Simulation summary

compound & functional & remark & d(Si–C) at the transition state for the bond being cleaved [Å] & TS imaginary mode frequency with a frozen slab (absolute value) [cm⁻¹] & net atomic Bader charges summed over the adsorbate in the transition state [e] & ΔZPE‡ (forward) [eV] \\
\hline
cyclo[CH(SiI$_3$)CHCHCHCH]* ⟶ (Cp)* + SiI$_3$* on CoSi$_2$(111) with Si termination & rev-vdW-DF2 & - & 2.50 & 160 & -0.77 & -0.05 \\
elementary step cyclo[CH(SiI$_3$)CHCHCHCH]* → c-C5H5* + SiI$_3$* on the silicon-terminated tetragonal MoSi$_2$(112) surface & rev-vdW-DF2 & - & 2.73 & 32 & -0.95 & -0.08 \\
the reaction cyclo[CH(SiCl)CHCHCHCH]* → (Cp)* + SiCl* on Si/Ti-terminated C54-TiSi2(131) (axes a < b < c) & rev-vdW-DF2 & an earlier saddle may be higher & 3.56 & 61 & -0.68 & 0.06 \\
reaction cyclo[CH(SiCl2)CHCHCHCH]* → (Cp)* + SiCl2* on Ni/Si-terminated NiSi(010) (axes b < a < c) & rev-vdW-DF2 & - & 2.23 & 133 & -1.31 & -0.04 \\
SiF(CH$_3$)$_3$(a) → SiF(CH$_3$)$_2$(a) + CH$_3$(a) on the molybdenum (110) surface & rev-vdW-DF2 & a lower path, on which other bonds change too, may exist & 2.51 & 341 & -0.20 & -0.15 \\
the reaction cyclo[CH(SiH3)CHCHCHCH]* → (Cp)* + SiH3* on Ru/Si-terminated CsCl-type RuSi(110) & rev-vdW-DF2 & it probably has a faster way to split & 2.78 & 155 & 0.09 & -0.07 \\